DFT-LDA predicts that CO₂ (P4₂/mnm) has a computed minimum direct band gap of 6.960 eV.
PBEsol+D3(BJ) gives Cs2PbF2Br2Cl2 (Fmmm) a computed minimum direct band gap of 1.610 eV.
RS-DDH gives C₆H₉TlF₃NO (P2₁/c) a computed minimum direct band gap of 6.324 eV.
DFT-LDA predicts that C₆H₄BrNO (P2₁/c) (under an applied pressure of 6 GPa) has a computed minimum direct band gap of 2.232 eV.
HSE gives Cd₂SiO₄ (I4/mmm) a computed minimum direct band gap of 3.404 eV.
HISS predicts that C₇H₅NS₅ (P1̄) (-1% [100] uniaxial strain) has a computed minimum direct band gap of 2.167 eV.
GGA-PBEsol gives YAgO2 (P63/mmc) a computed minimum direct band gap of 2.856 eV.
DFT-LDA gives Sn₃Cl₈ (P2₁/c) a computed minimum direct band gap of 1.799 eV.
GW (G0W0@PBE) gives AgS₂TaO₇ (Cmcm) a computed minimum direct band gap of 4.378 eV and a median energy of optical excitations of 10.33 eV.
HSE06+D3(BJ) gives ordered Hf₀.₇₅Zr₀.₂₅SSe (P3̄m1) a computed minimum direct band gap of 1.811 eV.
GW (G0W0@PBEsol) gives BaSr3O8 (Pmm2) (+1.12% shear strain between [001] and [100]) a computed minimum direct band gap of 5.280 eV and a median energy of optical excitations of 12.25 eV.
DD-RSH-CAM+SOC gives C₈H₇BrO₂Ru (P1̄) a computed minimum direct band gap of 5.719 eV.
evGW@r2SCAN gives Cs₂PtC₆N₆ (P3̄1m) a computed minimum direct band gap of 10.36 eV.
B1WC predicts that Sr₂YInTe₄ (P2/m) has a computed minimum direct band gap of 1.202 eV.
HISS gives Sc₃Cu₃SeS₅ (P31m) a computed minimum direct band gap of 3.094 eV and a harmonic average of the effective mass of holes over crystal directions of 1.045 m_0.
evGW@r2SCAN gives PdSBr (C2/m) a computed minimum direct band gap of 2.376 eV.